Calculated properties

PBEsol ΔSCF on r2SCAN+rVV10 geometries run on α-cristobalite SiO2(101) surface with 4.9 single silanol groups per nm², N atom (in C8H19HfN2; bonded to 2 C and Hf; accepting an H bond from O) of the adsorbed product of the step O-Hf(NEt2)3* → O-Hf(NEt2)(NEtCHMe)* + HNEt2 (earlier: Hf(NEt2)4 binds at O-H and loses NEt2 as HNEt2), surface concentration Γ = 0.61 nm⁻² (remark: not checked against measurements; the product may have lower forms) finished: core-level N 1s binding-energy shift (relative to N bonded to 2 C and Hf in gaseous Hf(NEt2)4) = 0.48 eV
r2SCAN ΔSCF on r2SCAN+rVV10 geometries run on clean Ir(111) surface, N atom (bonded to 2 C and Ti) of intact adsorbed Ti(NMe2)4, surface concentration Γ = 0.98 nm⁻² (remark: not checked against measurements; the hole is probably overscreened in this small cell; a charge-transfer final state, so the main line may lie higher) finished: XPS chemical shift of N 1s relative to nitrogen bonded to 2 C and Ti in gaseous tetrakis(dimethylamido)titanium, corrected by adding the adsorbate-free substrate's work function = 0.44 eV, final-state (screening) part of the N 1s shift (relative to N bonded to 2 C and Ti in gaseous Ti(NMe2)4, after adding the adsorbate-free surface's work function) = -1.77 eV
PBEsol ΔSCF on HSE06 geometries run on model structure 2 for Si3N4 capped with SiO2, N atom (bonded to 1 N at 1.55 Å and 2 Si at 1.69 to 1.78 Å; 0.0 Å from the defect's centre; 5.3 Å into the amorphous Si3N4 from the interface) at an N dangling bond (backed by two Si) (charge +1; 5.3 Å into the amorphous Si3N4 from the interface) in a stack (remark: atoms' shifts narrowly missed their lab check; one small model of the interface) finished: ΔBE(N 1s) vs. the interior mean of defect-free amorphous Si3N4 = 1.97 eV, initial-state part of ΔEB(N 1s) w.r.t. the mean EB of interior sites in amorphous Si3N4 with the defect absent = 2.24 eV, screening contribution to the N 1s binding-energy shift with respect to the average inside the a-Si3N4 without the defect = -0.27 eV
r2SCAN ΔSCF on r2SCAN+rVV10 geometries run on β-Si3N4(0001) with 6.0 NH2 and 6.0 NH per nm², N atom (in C6H19HfN4; bonded to 2 H and N; accepting an H bond from N) of the adsorbed product of the step N-Hf(NEtMe)3* + N2H4 → N-Hf(NEtMe)2(NHNH2)* + HNEtMe (earlier: Hf(NEtMe)4 binds at N-H and loses NEtMe as HNEtMe), coverage 0.67 per nm² (remark: not checked against measurements; the product may have lower forms) finished: ΔEB(N 1s) relative to N coordinated by 2 H and one N in N2H4 gas = -2.12 eV, initial-state N 1s binding energy shift with respect to N bound to 2 H and another N in gaseous N2H4 = -0.19 eV, ΔBE_final-state(N 1s) vs. N bonded to 2 H and N in N2H4(g) = -1.93 eV
HSE06 ΔSCF on r2SCAN geometries run on wurtzite GaN in P6_3mc, hexagonal, complex formed by substitutional boron on the gallium site and a nitrogen monovacancy, charge +1, atom: N with 1 B at 1.53 Å and 3 Ga at 2.03 to 2.04 Å, 1.5 Å from the defect (remark: such values missed their lab check) finished: change in nitrogen 1s binding energy from its perfect-crystal value = 0.92 eV
PBEsol ΔSCF on r2SCAN+rVV10 geometries run on pristine RuAl(110), N atom (bonded to 2 C and Ti, and to Ru of the surface; one of 2 alike) of intact adsorbed Ti(NMe2)4, surface concentration Γ = 1.00 nm⁻² (remark: not checked against measurements) finished: XPS chemical shift of N 1s relative to nitrogen bonded to 2 C and Ti in gaseous tetrakis(dimethylamido)titanium, corrected by adding the adsorbate-free substrate's work function = 0.51 eV
r2SCAN ΔSCF on r2SCAN+rVV10 geometries run on bare W(110), N atom (bonded to 3 W of the surface) of reacted NF3 (split into N (on W) and 3 × F (on W)), coverage 0.88 per nm² (remark: not checked against measurements; other products may be lower) finished: work-function-corrected N 1s binding energy shift vs. N with 3 bonded F neighbours in NF3 vapour (Φ of the adsorbate-free surface added) = -13.03 eV, initial-state contribution to ΔCEBE(N 1s) w.r.t. N bonded to 3 F in an isolated NF3 molecule, with the work function φ of the adsorbate-free slab added = -7.44 eV, screening contribution to the N 1s binding energy shift with respect to N bound to 3 F in gaseous NF3, with the work function of the adsorbate-free surface added = -5.59 eV
PBEsol ΔSCF on r2SCAN+rVV10 geometries run on am-Al2O3 with a surface OH concentration of 7.2 per nm², N atom (bonded to 2 C, and to Al of the surface) of intact adsorbed pyridine, surface concentration Γ = 0.90 nm⁻² (remark: not checked against measurements; one small patch, and a learned potential made the glass; the surface is metastable, as it has a lower form) finished: core-level N 1s binding-energy shift (relative to N bonded to 2 C in gaseous pyridine) = 0.89 eV
HSE06 ΔSCF on r2SCAN geometries run on wurtzite AlN in P6_3mc, hexagonal, complex formed by substitutional boron on the aluminum site and hydrogen at an interstitial site, charge -1, atom: N with 1 B at 1.63 Å and 3 Al at 1.90 to 1.92 Å, 1.6 Å from the defect (remark: such values missed their lab check) finished: change in nitrogen 1s binding energy from its perfect-crystal value = -0.27 eV
RPBE ΔSCF on r2SCAN+rVV10 geometries run on clean Mo(110) surface, N atom (in C6H18HfN3; bonded to 2 C and Hf, and to Mo of the surface; one of 2 alike) of the adsorbed product of the step Hf(NMe2)4 → Hf(NMe2)3* + NMe2*, surface concentration Γ = 0.89 nm⁻² (remark: not checked against measurements; the product may have lower forms) finished: N 1s CLS (reference: N bonded to 2 C and Hf in gaseous Hf(NMe2)4, adsorbate-free surface WF added) = 0.24 eV
HSE06 ΔSCF on r2SCAN+rVV10 geometries run on hydroxylated monoclinic HfO2(-111), with 2.3 terminal OH and 2.3 bridging OH per nm², N atom (in C6H17HfN2; bonded to 2 C and Hf, and to Hf of the surface) of the adsorbed product of the step O-Hf(NEtMe)3* → O-HfH(NEtMe)2* + MeN=CHMe (earlier: Hf(NEtMe)4 binds at O-H and loses NEtMe as HNEtMe), coverage 0.76 per nm² (remark: not checked against measurements; the product may have lower forms) finished: nitrogen 1s core-level shift (CLS) from the N site with 2 C and one Hf as nearest neighbours in an isolated Hf(NEtMe)4 molecule = 0.25 eV
HSE06 ΔSCF run on SiO2/GaN (polar faces), N atom (bonded to 1 Si at 1.89 Å and 3 Ga at 1.92 to 2.06 Å; 3.0 Å from the defect's centre; 0.3 Å into the GaN from the interface at the N face (000-1) of GaN) at interstitial H (charge +1; 2.5 Å into the GaN from the interface at the N face (000-1) of GaN) in a stack (remark: atoms' shifts narrowly missed their lab check; one small model of the interface) finished: N 1s binding energy shift with respect to the same atom without the defect = 0.74 eV
PBEsol ΔSCF on HSE06 geometries run on Si3N4/GaN (polar faces), N atom (bonded to 2 Si at 1.74 to 1.75 Å and 1 Ga at 1.92 Å; 3.0 Å from the defect's centre; 1.1 Å into the amorphous Si3N4 from the interface at the Ga face (0001) of GaN) at an N vacancy (charge 0; spin moment 1 μB; 1.4 Å into the GaN from the interface at the Ga face (0001) of GaN) in a stack (remark: atoms' shifts narrowly missed their lab check; one small model of the interface; the mean of any spin-split line) finished: N 1s binding energy shift with respect to the same atom without the defect = -0.06 eV
HSE06 ΔSCF on r2SCAN+rVV10 geometries run on (2×1)-reconstructed Si(100) surface with each dimer atom capped by one F, N atom (bonded to 2 H and N; donating an H bond to F) of intact adsorbed N2H4, surface concentration Γ = 0.85 nm⁻² (remark: not checked against measurements) finished: ΔEB(N 1s) relative to N coordinated by 2 H and one N in N2H4 gas = 0.49 eV
PBEsol ΔSCF on HSE06 geometries run on Si3N4/Al0.25Ga0.75N (polar faces), N atom (bonded to 2 Si at 1.73 to 1.78 Å and 1 Ga at 2.01 Å; 2.7 Å from the defect's centre; 1.4 Å into the amorphous Si3N4 from the interface at the metal face (0001) of Al0.25Ga0.75N) at interstitial H (charge -1; 0.9 Å into the amorphous Si3N4 from the interface at the metal face (0001) of Al0.25Ga0.75N) in a stack (remark: atoms' shifts narrowly missed their lab check; one small model of the interface; a bond of the stack has broken; includes this model's interface dipole) finished: N 1s core-level shift relative to the mean binding energy inside defect-free Al0.25Ga0.75N = -0.45 eV, initial-state contribution to the N 1s core-level shift relative to the mean line position inside defect-free Al0.25Ga0.75N = -0.68 eV, N 1s final-state shift vs. the average peak position in the interior of the pristine Al0.25Ga0.75N = 0.23 eV
HSE06 ΔSCF on r2SCAN+rVV10 geometries run on bare a-InGaZnO4, N atom (in C6H18N3Ti; bonded to 2 C and Ti, and to Zn of the surface; one of 2 alike) of reacted Ti(NMe2)4 (split into C6H18N3Ti (on O and Zn) and C2H6N (on Ga)), surface concentration Γ = 0.86 nm⁻² (remark: not checked against measurements; one small patch, and a learned potential made the glass; other products may be lower) finished: N 1s binding energy minus that of N bonded to 2 C and Ti in gas-phase Ti(NMe2)4 = 1.95 eV
RPBE ΔSCF on r2SCAN+rVV10 geometries run on clean Co(0001) surface, N atom (bonded to H and 2 C, and to Co of the surface) of intact adsorbed pyrrole, surface concentration Γ = 1.19 nm⁻² (remark: not checked against measurements) finished: core-level N 1s binding-energy shift (relative to N bonded to H and 2 C in gaseous pyrrole, after adding the adsorbate-free surface's work function) = -1.21 eV
PBEsol ΔSCF on r2SCAN+rVV10 geometries run on OH-terminated m-ZrO2(-111) (4.5 bridging OH nm⁻²), N atom (in C6H18HfN3; bonded to 2 C and Hf, and to Zr of the surface; one of 2 alike) of the adsorbed product of the step O-H* + Hf(NMe2)4 → O-Hf(NMe2)3* + HNMe2, surface concentration Γ = 0.75 nm⁻² (remark: not checked against measurements; the product may have lower forms) finished: core-level shift (CLS) of N 1s referenced to the N atom with 2 C and one Hf as nearest neighbors in an isolated Hf(NMe2)4 molecule = -0.30 eV
PBEsol ΔSCF on r2SCAN+rVV10 geometries run on hexagonal La2O3 with a bare (0001) surface, N atom (in C2H6N; bonded to 2 C, and to 2 La of the surface) of the adsorbed product of the step SiMe3(NMe2) → SiMe3* + NMe2*, surface concentration Γ = 0.83 nm⁻² (remark: not checked against measurements; the product may have lower forms; a little less sure, as it converged slowly) finished: ΔBE(N 1s) vs. N bonded to 2 C and 1 Si in Me3SiNMe2(g) = -2.08 eV
HSE06 ΔSCF run on nitrided SiO2 on Si(001), N atom (bonded to 3 Si at 1.74 to 1.79 Å; 3.2 Å from the defect's centre; 2.1 Å into the amorphous SiO2 from the interface) at a Si dangling bond (backed by three Si, a centre of the Pb family) (charge -1; 1.0 Å into the Si from the interface) in a stack (remark: atoms' shifts narrowly missed their lab check; one small model of the interface) finished: N 1s binding energy shift with respect to the same atom without the defect = -0.76 eV
PBEsol ΔSCF on r2SCAN geometries run on zincite (ZnO), complex formed by substitutional fluorine on the oxygen site and substitutional nitrogen on the oxygen site, charge 0, atom: N with 4 Zn at 1.88 to 1.94 Å, part of the defect (remark: such values missed their lab check) finished: N 1s core-level binding energy shift relative to substitutional N on the O site in charge state -1 = 0.55 eV
r2SCAN ΔSCF on r2SCAN+rVV10 geometries run on clean Cu(111) surface, N atom (bonded to 2 C) of intact adsorbed 1,2,4-triazole, surface concentration Γ = 1.14 nm⁻² (remark: not checked against measurements; a charge-transfer final state, so the main line may lie higher) finished: core-level N 1s binding-energy shift (relative to N bonded to 2 C in gaseous triazole, after adding the adsorbate-free surface's work function) = -0.83 eV, final-state (screening) part of the N 1s shift (relative to N bonded to 2 C in gaseous triazole, after adding the adsorbate-free surface's work function) = -2.17 eV
r2SCAN ΔSCF on HSE06 geometries run on Si4O5N2 on (001)-oriented Si, N atom (bonded to 3 Si at 1.71 to 1.75 Å; 2.2 Å from the defect's centre; 0.3 Å into the amorphous Si4O5N2 from the interface) at interstitial H (charge -1; 1.9 Å into the Si from the interface) in a stack (remark: atoms' shifts narrowly missed their lab check; one small model of the interface) finished: N 1s binding energy shift with respect to the same atom without the defect = -1.10 eV
r2SCAN ΔSCF run on argutite (GeO2), complex formed by substitutional fluorine on the oxygen site and substitutional nitrogen on the oxygen site, charge 0, atom: N with 3 Ge at 1.81 to 1.85 Å, part of the defect (remark: such values missed their lab check) finished: N 1s core-level binding energy shift relative to substitutional N on the O site in charge state -1 = 0.78 eV, initial-state component of the N 1s XPS chemical shift, referenced to nitrogen substituting for oxygen in the -1 charge state = 0.77 eV, final-state component of the N 1s CLS (vs. N_O with q = -1) = 0.01 eV